## C6H12AgN2O8 (#2)
r²SCAN+D3(BJ) results
longest distance from N to its first shell of neighbours: 1.347 Å

## ordered Hf2Zr0.5Ti0.5N2O3 (#8), P = 4 GPa
r2SCAN meta-GGA results
longest distance from N to its first shell of neighbours: 2.200 Å
change in volume: -1.987 %

## C4H5N3O2 (#1)
HSE06+D3 results
longest distance from N to its first shell of neighbours: 1.450 Å

## C6H2Br2N2O (#19), P = 3 GPa
r²SCAN+D3(BJ) results
longest distance from N to its first shell of neighbours: 1.364 Å
change in volume: -14.23 %

## AlGa2N3 (#36), uniaxial [001] strain of -4.5%
DFT (PBEsol) results
longest distance from N to its first shell of neighbours: 1.941 Å
mean transverse strain: 1.039 %

## YZrNO2 (I212121), at 12 GPa
HSE06 hybrid DFT results
longest distance from N to its first shell of neighbours: 2.283 Å
change in volume: -5.637 %

## SrMg3PbN4 (#8), uniaxial [001] strain of -1.5%
r2SCAN meta-GGA results
longest distance from N to its first shell of neighbours: 2.292 Å
mean transverse strain: 0.384 %

## C12H14Cl4N4O2Pt (#2)
r²SCAN+D3(BJ) results
longest distance from N to its first shell of neighbours: 1.029 Å

## C9H3BCl4F2N2 (#2), P = 1.5 GPa
r²SCAN+D3(BJ) results
longest distance from N to its first shell of neighbours: 1.564 Å
change in volume: -9.619 %

## C3H6N6O5 (#14), P = 6 GPa
r²SCAN+D3(BJ) results
longest distance from N to its first shell of neighbours: 1.374 Å
change in volume: -16.09 %

## Mg2TaN3 (C2/c), -0.75% uniaxial strain along [010]
HSE06 hybrid DFT results
longest distance from N to its first shell of neighbours: 2.231 Å
mean transverse strain: 0.257 %

## Ti5W3CN3 (#44)
r2SCAN meta-GGA results
longest distance from N to its first shell of neighbours: 2.140 Å

## La2Ni4Sb2CN (#12), uniaxial [010] strain of +1.5%
r2SCAN meta-GGA results
longest distance from N to its first shell of neighbours: 1.889 Å
mean transverse strain: -0.484 %

## InGa2Sc3N6 (#38)
r2SCAN meta-GGA results
longest distance from N to its first shell of neighbours: 2.286 Å

## PN2Cl5 (#1)
HSE06+D3 results
longest distance from N to its first shell of neighbours: 1.102 Å

## N (#2), uniaxial [010] strain of -1.5%
rev-vdW-DF2 results
longest distance from N to its first shell of neighbours: 1.111 Å
mean transverse strain: 0.517 %

## C8H9NSe (#2), (001) plane strained biaxially by -0.75%
rVV10 results
longest distance from N to its first shell of neighbours: 1.041 Å
strain normal to the (001) plane: 1.193 %

## HfMoWN3 (#44), P = 5 GPa
r2SCAN meta-GGA results
longest distance from N to its first shell of neighbours: 2.119 Å
change in volume: -1.748 %

## C4N5S3 (P-1), at 4 GPa
r²SCAN+D3(BJ) results
longest distance from N to its first shell of neighbours: 1.620 Å
change in volume: -13.45 %

## C8H10ClN3O (P-1), at 1 GPa
r²SCAN+D3(BJ) results
longest distance from N to its first shell of neighbours: 1.346 Å
change in volume: -6.017 %

## Nb4WCr3N4 (#38), uniaxial [100] strain of +1%
r2SCAN meta-GGA results
longest distance from N to its first shell of neighbours: 2.338 Å
mean transverse strain: -0.266 %

## C18H8N4Te2 (#12), (001) plane strained biaxially by +1%
r²SCAN+D3(BJ) results
longest distance from N to its first shell of neighbours: 1.364 Å
strain normal to the (001) plane: -0.339 %

## Zr3Ti3C2N4 (Pmm2), -1.2% uniaxial strain along [010]
r2SCAN meta-GGA results
longest distance from N to its first shell of neighbours: 2.308 Å
mean transverse strain: 0.246 %

## C2H12Ga2N2 (#14), P = 0.5 GPa
HSE06+D3 results
longest distance from N to its first shell of neighbours: 1.019 Å
change in volume: -4.572 %